DFT results

* bare Si(100), with buckled dimers (p(2×2)), surface Si atom (bonded to 3 Si, and to O of the adsorbate; 1.4 Å below the adsorbate-free surface's top heavy atom) beside reacted N2O (split into N2 (with no bond to the surface) and O (on Si)), coverage 0.85 per nm²: r2SCAN+rVV10 (remark: other products may be lower) minimum Si–Si bond length 2.35 Å, longest Si-Si bond distance 2.38 Å, Si(surface)-O(adsorbate) bond distance 1.68 Å